Calculations on a thin (110)-oriented layer of NiAl intermetallic (≈12-Å-thick layer) with GGA-PBEsol yield a D(E) averaged from about 0.2 eV below to about 0.2 eV above E_F of 0.474 states/eV per atom. With DFT-LDA, we obtain for orthorhombic Ag3Sn a D(E) averaged from about 0.2 eV below to about 0.2 eV above E_F of 0.255 states/eV per atom.